Simulation summary

According to HISS, the (Al_Si–Zn_Si) defect complex in c-Si (total magnetic moment 1 μB for q = 0 and 0 μB for q = -1) (remark: from an extrapolated curve; such barriers missed their lab check, and real ones can be far lower) has a ΔEb for e⁻ capture (Marcus), initial charge state 0 of 1.75 eV, a classical h⁺ capture barrier (CCD curve crossing, q_initial = -1) of 0.08 eV and a Marcus activation energy for hole capture by the defect in charge state -1 of 0.04 eV.
According to HISS, the (W_Hf–H_i) defect complex in HfZrO4 (space group Pc) (total magnetic moment 0 μB for q = +3 and 1 μB for q = +2) (remark: the pair isn't bound at some charges; such barriers missed their lab check, and real ones can be far lower) has a ΔEb for e⁻ capture (Marcus), initial charge state +3 of 1.07 eV.
At the DD-r2SCAN level, F on C's site next to a vacancy of C in 4H-SiC (space group P63mc) (on the quasi-cubic site of C and the quasi-cubic site of C, net spin 0 μB at charge +3 and 1 μB at charge +2, in a metastable form at charge +3) (remark: such barriers missed their lab check, and real ones can be far lower) shows a ΔEb for e⁻ capture (Marcus), initial charge state +3 of 1.62 eV, a classical h⁺ capture barrier (CCD curve crossing, q_initial = +2) of 0.13 eV and a Marcus activation energy for hole capture by the defect in charge state +2 of 0.08 eV.
According to DD-r2SCAN, a Re_In center in bixbyite In2O3 (6-fold O-coordinated In site, mean distance 2.19 Å, total magnetic moment 1 μB for q = +3 and 2 μB for q = +2) (remark: the host also self-traps holes; such barriers missed their lab check, and real ones can be far lower) has a Marcus activation energy for hole capture by the defect in charge state +2 of 0.15 eV.
At the r²SCAN level, C on O's site next to interstitial Li in alpha-quartz SiO2 (space group P3221) (net spin 1 μB at charge +2 and 2 μB at charge +1, in a metastable form at charge +2) (remark: one charge is never the lowest (negative U); it has rearranged away from the named sites; the pair isn't bound at some charges; one vibration describes it poorly; from an extrapolated curve; such barriers missed their lab check, and real ones can be far lower) shows a Marcus activation energy for hole capture by the defect in charge state +1 of 0.27 eV.